Simulation summary

| crystal | space group | theory | result |
|---|---|---|---|
| CuFeSe4 | P21/c | r2SCAN | nearest neighbours (Se–Se) 2.36 Å; nearest neighbours (Fe–Se) 2.51 Å; nearest neighbours (Cu–Se) 2.57 Å |
| Ga2Nb2V | P4/mbm, tetragonal | r2SCAN | nearest neighbours (Ga–Ga) 2.45 Å; nearest neighbours (Nb–Ga) 2.58 Å; nearest neighbours (V–Ga) 2.63 Å |
| CuIn3Pt2Sc3 | P-62m, hexagonal | r2SCAN | nearest neighbours (Cu–In) 2.63 Å; nearest neighbours (Pt–In) 2.83 Å; nearest neighbours (Sc–Pt) 2.87 Å |
| K2Hg3Ta2S8 | C2 | r2SCAN+rVV10 | nearest neighbours (Ta–S) 2.27 Å; nearest neighbours (Hg–S) 2.50 Å; nearest neighbours (K–S) 3.24 Å |
| CuF8Mg2Na | Cmmm, orthorhombic | r2SCAN | nearest neighbours (Cu–F) 1.88 Å; nearest neighbours (Mg–F) 1.96 Å; nearest neighbours (Na–F) 2.11 Å |
| HfPd | Pm-3m, cubic | r2SCAN | nearest neighbours (Hf–Pd) 2.87 Å |
| Sn3Yb5 | P6_3/mcm, hexagonal | r2SCAN | nearest neighbours (Yb–Sn) 3.08 Å |
| BaCuScTe3 | P21/m | r2SCAN+rVV10 | nearest neighbours (Cu–Te) 2.64 Å; nearest neighbours (Sc–Te) 2.88 Å; nearest neighbours (Ba–Te) 3.45 Å |
| EuGe7Rh3 | R-3c, rhombohedral | r2SCAN | nearest neighbours (Rh–Ge) 2.50 Å; nearest neighbours (Eu–Rh) 3.21 Å |
| ZrTi5Co6 | Cmmm | r2SCAN | nearest neighbours (Ti–Co) 2.57 Å; nearest neighbours (Zr–Co) 2.66 Å |
| Al2SSe2 | Imm2, orthorhombic | r2SCAN+rVV10 | nearest neighbours (Al–S) 2.18 Å; nearest neighbours (Al–Se) 2.42 Å |
| CoMgRuTa | F-43m, cubic | r2SCAN | nearest neighbours (Mg–Ru) 2.65 Å; nearest neighbours (Ta–Co) 2.65 Å |
| C9H12CuN4O4 | P-1, triclinic | r2SCAN+rVV10 | nearest neighbours (O–H) 0.97 Å; nearest neighbours (C–H) 1.08 Å; nearest neighbours (C–O) 1.25 Å; nearest neighbours (C–N) 1.33 Å; nearest neighbours (Cu–N) 1.96 Å |
| gallium fluoride | Fd-3m, cubic | r2SCAN | nearest neighbours (Ga–F) 1.89 Å |
| CuGe2Zr2 | C2/m, monoclinic | r2SCAN | nearest neighbours (Cu–Ge) 2.37 Å; nearest neighbours (Zr–Ge) 2.78 Å |
| AgAuLa4N | Cmcm, orthorhombic | r2SCAN | nearest neighbours (La–N) 2.55 Å; nearest neighbours (La–Au) 2.93 Å; nearest neighbours (La–Ag) 2.96 Å |
| Cu2O4Sb2Se2Y | I4/mmm, tetragonal | r2SCAN+rVV10 | nearest neighbours (Sb–O) 2.16 Å; nearest neighbours (Y–O) 2.35 Å; nearest neighbours (Cu–Se) 2.43 Å |
| d-type potassium copper fluoride | - | r2SCAN+U | nearest neighbours (Cu–F) 1.88 Å; nearest neighbours (K–F) 2.85 Å |
| CaGa2Ge | Pnma | r2SCAN | nearest neighbours (Ga–Ga) 2.48 Å; nearest neighbours (Ga–Ge) 2.55 Å; nearest neighbours (Ca–Ga) 3.07 Å |
| Ba2SSi | Cmcm, orthorhombic | r2SCAN+rVV10 | nearest neighbours (Si–Si) 2.54 Å; nearest neighbours (Ba–S) 3.12 Å |
| Br6Cs4Mn | R-3c, rhombohedral | r2SCAN+U+rVV10 | nearest neighbours (Mn–Br) 2.75 Å; nearest neighbours (Cs–Br) 3.50 Å |
| Tl5PuSe4 | C2/m | r2SCAN+rVV10 | nearest neighbours (Pu–Se) 2.91 Å; nearest neighbours (Tl–Se) 2.93 Å |
| FeNi3Pd12 | P4/mmm, tetragonal | r2SCAN | nearest neighbours (Ni–Pd) 2.70 Å; nearest neighbours (Pd–Pd) 2.70 Å; nearest neighbours (Fe–Pd) 2.71 Å |
| LiZrO(PO4) | C2/c | r2SCAN | nearest neighbours (P–O) 1.53 Å; nearest neighbours (Li–O) 1.85 Å; nearest neighbours (Zr–O) 2.02 Å |